Simulation summary

formula & system & theory & remark & result \\
\hline
iPrOH adsorbed on Mo(110), with half a layer of O in threefold hollows (2×1) & coverage 0.89 per nm², intact & vdW-DF2 & not checked against measurements & adsorption energy (negative if bound) -0.86 eV \\
hexafluorobutadiene adsorbed on a free monolayer of h-BN & molecular adsorption, coverage 0.74 nm⁻² & r²SCAN+rVV10 & not checked against measurements & adsorption energy (negative if bound) -0.48 eV \\
CH$_3$F(ads) on W(110) & - & rev-vdW-DF2 & this method missed its lab check & adsorption energy (negative if bound) -0.34 eV; formation energy (against CH4(g), HF(g) and H2(g)) 0.77 eV \\
SnCl$_4$ on fluorinated m-HfO$_2$($\bar{1}$11), surface F density 18.3 × 10¹⁴ cm⁻² & molecular adsorption, coverage 0.76 nm⁻² & r²SCAN+rVV10 & not checked against measurements; the surface is metastable, as it has a lower form & adsorption energy (negative if bound) -0.56 eV \\
SiMe3(OEt) adsorbed on bare Ru(0001) & molecular adsorption, coverage 0.99 nm⁻² & rev-vdW-DF2 & the same calculation in r2SCAN+rVV10 missed its lab check; at best metastable, as a reacted form is lower in r2SCAN+rVV10 & adsorption energy (negative if bound) -0.85 eV \\
SiBr$_3$Cl(ads) on TiSi$_2$(021) (C49 structure, Si termination, a < c < b) & - & r²SCAN+rVV10//rev-vdW-DF2 & the same calculation in rev-vdW-DF2 missed its lab check & adsorption energy (negative if bound) -0.45 eV; formation energy (against HCl(g), SiH4(g), HBr(g) and H2(g)) -3.62 eV \\
CH$_2$CNH adsorbate on IrSi(011) with Si termination, indexed with axes b < a < c & - & optB88-vdW//rev-vdW-DF2 & the same calculation in rev-vdW-DF2 missed its lab check & adsorption energy (negative if bound) -2.36 eV; formation energy (against CH4(g), NH3(g) and H2(g)) 1.87 eV \\
RuF3 on Al-terminated RuAl(100) & - & optB88-vdW//rev-vdW-DF2 & the same calculation in rev-vdW-DF2 missed its lab check; some starts fell apart, so it may be short-lived & adsorption energy (negative if bound) -6.68 eV; formation energy (against Ru(s), HF(g) and H2(g)) -2.57 eV \\
NMe2Pr adsorbed on α-cristobalite SiO2(101) with 4.9 single silanols per nm² & molecular adsorption, coverage 0.61 nm⁻² & HSE06-D3//r²SCAN+rVV10 & the same calculation in r2SCAN+rVV10 missed its lab check & adsorption energy (negative if bound) -0.98 eV \\
SiH$_4$ adsorbed on H-terminated Ge(111), with one H on each top Ge atom & molecular adsorption, coverage 0.80 nm⁻² & rev-vdW-DF2//r²SCAN+rVV10 & not checked against measurements & adsorption energy (negative if bound) -0.13 eV \\
N,N'-dimethyl-2,4-pentanediimine (enamine) adsorbed on hydroxylated α-Al2O3(0001), with 15.3 bridging OH per nm² & molecular adsorption, coverage 0.73 nm⁻² & RPBE-D3//r²SCAN+rVV10 & not checked against measurements & adsorption energy (negative if bound) -1.06 eV \\
GeH4 adsorbed on Si(100)-(2×1), with one H on each dimer atom & coverage 0.85 per nm², intact & ωB97M-V//r²SCAN+rVV10 & not checked against measurements & adsorption energy (negative if bound) -0.27 eV \\
CHF3 adsorbed on fluorinated wurtzite ZnO(10-10), with 11.9 F per nm² & coverage 0.75 per nm², intact & ωB97M-V//r²SCAN+rVV10 & not checked against measurements; the surface is metastable, as it has a lower form & adsorption energy (negative if bound) -0.38 eV \\
SiHF3 adsorbed on Ir(111) & - & r²SCAN+rVV10//rev-vdW-DF2 & the same calculation in rev-vdW-DF2 missed its lab check & adsorption energy (negative if bound) -0.33 eV; formation energy (against HF(g), SiH4(g) and H2(g)) -4.49 eV \\
SiH3 adsorbed on TiN(111), with a full layer of NH in the places of the next N & coverage 1.08 per nm², intact & RPBE & not checked against measurements; an idealized termination & adsorption energy (negative if bound) -1.19 eV \\
H$_2$S on chlorinated r-TiO$_2$(110) with terminal and bridging Cl densities of 2.6 and 2.6 nm⁻² & molecular adsorption, coverage 0.87 nm⁻² & RPA@PBEsol//r²SCAN+rVV10 & not checked against measurements; depends on the slab's thickness & adsorption energy (negative if bound) -0.76 eV \\